Computed values

TiCl3 on the γ-TiAl(110) surface terminated by Al | rev-vdW-DF2 (remark: this method missed its lab check) | adsorption energy (negative if bound): -2.77 eV | formation energy (against Ti(s), HCl(g) and H2(g)): -5.44 eV
SiF2 on an amorphous Al2O3 film surface with [OH] = 7.2 nm⁻², adsorbed without dissociation, 0.90/nm² | ωB97M-V//r2SCAN+rVV10 (remark: not checked against measurements; one small patch, and a learned potential made the glass; the surface is metastable, as it has a lower form; a bond of the surface opens) | adsorption energy (negative if bound): -1.76 eV
Zr(NEtMe)4 adsorbed on bare W(110), adsorbed without dissociation, 0.67/nm² | vdW-DF2 (remark: the same calculation in r2SCAN+rVV10 missed its lab check) | adsorption energy (negative if bound): -1.71 eV
CH4 on an amorphous SiO2 film surface with [OH] = 4.1 nm⁻², adsorbed without dissociation, 0.69/nm² | HSE06-D3//r2SCAN+rVV10 (remark: the same calculation in r2SCAN+rVV10 missed its lab check; one small patch, and a learned potential made the glass; the surface is metastable, as it has a lower form) | adsorption energy (negative if bound): -0.24 eV